Calculated properties

| crystal | theory | remark | reaction threshold energy from thermochemistry at 0 K [eV] |
|---|---|---|---|
| Fe⁻ + O channel of DEA to gaseous FeO | CCSD(T)//ωB97X-D3(BJ) | not checked against measurements; some of this molecule's thresholds have a large triples correction | 4.14 |
| the gas-phase dissociative electron attachment e⁻ + TaCl2(OH) → TaCl(OH) + Cl⁻ | PBE0-D3(BJ)//ωB97X-D3(BJ) | not checked against measurements; a ground state's spin is unsure | 1.30 |